Calculated properties

r²SCAN on HSE06 geometries run on quartz-type GeO₂, Hf(Ge)-N(O) pair, charge +1, spin 1, about C1 symmetry, nucleus: O with 2 Ge at 1.73 to 1.74 Å, 2.7 Å from the atom with the most spin (remark: in a test radical the isotropic part was over 25% off the all-electron value) finished: isotropic ¹⁷O hyperfine coupling a = -9.80 MHz, axial ¹⁷O hyperfine coupling b (A∥ = a + 2b) = -2.28 MHz
HSE06 hybrid DFT run on monoclinic ZrO₂ (P2₁/c), Si(Zr)-V(O) pair, charge +1, spin 1/2, on the O site with 3 Zr at a mean 2.09 Å, about C1 symmetry, nucleus: O with 1 Si at 1.68 Å and 2 Zr at 2.20 to 2.24 Å, 3.78 Å from the atom with the most spin (remark: this charge is never the stable one) finished: isotropic ¹⁷O hyperfine coupling a = -5.16 MHz, axial ¹⁷O hyperfine coupling b (A∥ = a + 2b) = -1.28 MHz, quadrupole coupling eQVzz/h of ¹⁷O = -4.26 MHz, field-gradient asymmetry η = 0.62, net spin on the atom (in its Voronoi cell) = 0.018 electrons, net s spin on the atom (in its PAW sphere) = 0.001 electrons
PBEsol on HSE06 geometries run on theta-Al₂O₃, Hᵢ-Hᵢ pair, charge +1, spin 1/2, about C1 symmetry, nucleus: O with 3 Al at 1.78 to 1.92 Å, 2.19 Å from the atom with the most spin (remark: this charge is never the stable one) finished: isotropic ¹⁷O hyperfine coupling a = -38.1 MHz, axial ¹⁷O hyperfine coupling b (A∥ = a + 2b) = -7.43 MHz, quadrupole coupling eQVzz/h of ¹⁷O = 2.74 MHz, net spin on the atom (in its Voronoi cell) = 0.045 electrons
PBEsol on HSE06 geometries run on baddeleyite-type HfO₂, Ba(Hf)-V(O) pair, charge -1, spin 1/2, on the O site with 3 Hf at a mean 2.08 Å, about C1 symmetry, nucleus: O with 4 Hf at 2.07 to 2.25 Å, 5.52 Å from the atom with the most spin finished: isotropic ¹⁷O hyperfine coupling a = -8.26 MHz, axial ¹⁷O hyperfine coupling b (A∥ = a + 2b) = -1.45 MHz, net spin on the atom (in its Voronoi cell) = 0.011 electrons
HSE06 hybrid DFT run on cubic Y2O3 (Ia-3), N on O's site next to N on O's site, charge +1, spin 1/2, about C2 symmetry, nucleus: O with 4 Y at 2.21 to 2.34 Å, 3.07 Å from the atom with the most spin, mean of 2 alike finished: isotropic ¹⁷O hyperfine coupling a = 0.60 MHz, axial ¹⁷O hyperfine coupling b (A∥ = a + 2b) = -0.19 MHz, quadrupole coupling eQVzz/h of ¹⁷O = 0.56 MHz, field-gradient asymmetry η = 0.63, net spin on the atom (in its Voronoi cell) = -0.001 electrons, net p spin on the atom (in its PAW sphere) = -0.001 electrons
DD-PBE0 on HSE06 geometries run on A-type La₂O₃, Ge(La)-V(O) pair, charge 0, spin 1/2, on the O site with 4 La at a mean 2.39 Å, about Cs symmetry, nucleus: O with 4 La at 2.32 to 2.57 Å, part of the defect, 3.39 Å from the atom with the most spin (remark: this charge is never the stable one) finished: isotropic ¹⁷O hyperfine coupling a = -6.08 MHz, axial ¹⁷O hyperfine coupling b (A∥ = a + 2b) = -2.18 MHz, quadrupole coupling eQVzz/h of ¹⁷O = -1.40 MHz, net spin on the atom (in its Voronoi cell) = 0.026 electrons
r²SCAN on HSE06 geometries run on tetragonal SrTiO3 (I4/mcm), Ir on Ti's site, charge +2, spin 3/2, about C1 symmetry, nucleus: O with 1 Ir at 1.89 Å, 1 Ti at 2.12 Å and 2 Sr at 2.67 to 2.77 Å, 1.89 Å from the atom with the most spin, mean of 2 alike (remark: some of the distortion may be the host's own; in a test radical the isotropic part was over 25% off the all-electron value) finished: isotropic ¹⁷O hyperfine coupling a = -8.58 MHz, axial ¹⁷O hyperfine coupling b (A∥ = a + 2b) = 6.00 MHz
HSE06 hybrid DFT run on ordered Hf₀.₅Zr₀.₅O₂ (Pc), Co(Hf) center, polar orthorhombic phase, Hf and Zr in alternate (001) planes, charge 0, spin 5/2, about C1 symmetry, nucleus: O with 1 Co at 2.00 Å, 1 Hf at 2.35 Å and 1 Zr at 2.37 Å, 2.0 Å from the atom with the most spin (remark: a lower, rearranged state exists) finished: isotropic ¹⁷O hyperfine coupling a = -19.9 MHz, axial ¹⁷O hyperfine coupling b (A∥ = a + 2b) = -23.4 MHz, quadrupole coupling eQVzz/h of ¹⁷O = -13.3 MHz, field-gradient asymmetry η = 0.22, net spin on the atom (in its Voronoi cell) = 0.933 electrons, net s spin on the atom (in its PAW sphere) = 0.018 electrons
PBEsol on HSE06 geometries run on β-Ga2O3 (C2/m), Be on Ga's site next to In on Ga's site, charge +1, spin 1, on the Ga site with 4 O at a mean 1.84 Å and the Ga site with 6 O at a mean 2.00 Å, about C1 symmetry, nucleus: O with 1 Be at 1.76 Å, 1 Ga at 2.16 Å and 1 In at 2.26 Å, with the most spin finished: isotropic ¹⁷O hyperfine coupling a = -13.3 MHz, axial ¹⁷O hyperfine coupling b (A∥ = a + 2b) = -40.4 MHz, quadrupole coupling eQVzz/h of ¹⁷O = -6.68 MHz, net spin on the atom (in its Voronoi cell) = 0.656 electrons
r²SCAN on HSE06 geometries run on rutile TiO₂, Pt(Ti) center, charge +2, spin 1, about C1 symmetry, nucleus: O with 3 Ti at 1.96 to 1.97 Å, 2.76 Å from the atom with the most spin, mean of 3 alike (remark: in a test radical the isotropic part was over 25% off the all-electron value) finished: isotropic ¹⁷O hyperfine coupling a = -3.16 MHz, axial ¹⁷O hyperfine coupling b (A∥ = a + 2b) = -1.56 MHz
r²SCAN on HSE06 geometries run on MgO (Fm-3m), Ti on Mg's site next to a vacancy of Mg, charge -1, spin 1/2, about Cs symmetry, nucleus: O with 1 Ti at 2.00 Å and 4 Mg at 2.00 to 2.11 Å, 2.0 Å from the atom with the most spin (remark: in a test radical the isotropic part was over 25% off the all-electron value) finished: isotropic ¹⁷O hyperfine coupling a = -0.21 MHz, axial ¹⁷O hyperfine coupling b (A∥ = a + 2b) = -3.88 MHz
r²SCAN on HSE06 geometries run on HfSiO4 (I41/amd), Si on Hf's site next to Si on Hf's site, charge +3, spin 3/2, about C1 symmetry, nucleus: O with 1 Si at 1.64 Å and 2 Hf at 2.15 to 2.22 Å, 4.43 Å from the atom with the most spin (remark: in a test radical the isotropic part was over 25% off the all-electron value) finished: isotropic ¹⁷O hyperfine coupling a = -4.71 MHz, axial ¹⁷O hyperfine coupling b (A∥ = a + 2b) = -4.30 MHz
HSE06 hybrid DFT run on bixbyite In₂O₃ (Ia3̄), N(O)-Ti(In) pair, charge +1, spin 1/2, on the In site with 6 O at a mean 2.19 Å, about C1 symmetry, nucleus: O with 3 In at 2.12 to 2.25 Å and 1 Ti at 2.14 Å, 2.58 Å from the atom with the most spin (remark: this charge is never the stable one) finished: isotropic ¹⁷O hyperfine coupling a = -32.6 MHz, axial ¹⁷O hyperfine coupling b (A∥ = a + 2b) = -15.9 MHz, quadrupole coupling eQVzz/h of ¹⁷O = -2.07 MHz, field-gradient asymmetry η = 0.12, net spin on the atom (in its Voronoi cell) = 0.093 electrons, net s spin on the atom (in its PAW sphere) = 0.005 electrons